Computed values

Crystal, System, Method, Remark, Result
gas-phase reaction Zr(NMe2)3(OSiH3) → Zr(NMe2)3 + OSiH3, -, a collision-limit estimate on PBE0-D3(BJ), not checked against measurements, log10 of an upper bound on the high-pressure rate constant in s⁻¹ (200 °C) -41.7; log10 of an upper bound on the high-pressure rate constant in s⁻¹ (300 °C) -31.1; log10 of an upper bound on the high-pressure rate constant in s⁻¹ (400 °C) -23.7
the gas-phase reaction ZnCl(Me-amd) → Zn(Me-amd) + Cl, "Me-amd: N,N'-dimethylacetamidinato", a collision-limit estimate on r²SCAN-D4//PBE0-D3(BJ), not checked against measurements, log10 of an upper bound on the high-pressure rate constant in s⁻¹ (200 °C) -32.7; log10 of an upper bound on the high-pressure rate constant in s⁻¹ (300 °C) -24.0; log10 of an upper bound on the high-pressure rate constant in s⁻¹ (400 °C) -17.9
gas-phase reaction TiH(OMe)3 → TiH(OMe)2 + OMe, -, a collision-limit estimate on PBE0-D3(BJ), not checked against measurements, log10 of an upper bound on the high-pressure rate constant in s⁻¹ (200 °C) -25.3; log10 of an upper bound on the high-pressure rate constant in s⁻¹ (300 °C) -17.5; log10 of an upper bound on the high-pressure rate constant in s⁻¹ (400 °C) -11.9
gas-phase reaction [BCl2(NH2)]2 → 2 BCl2(NH2), -, a collision-limit estimate on ωB97M(2)//PBE0-D3(BJ), not checked against measurements, log10 of an upper bound on the high-pressure rate constant in s⁻¹ (200 °C) 12.7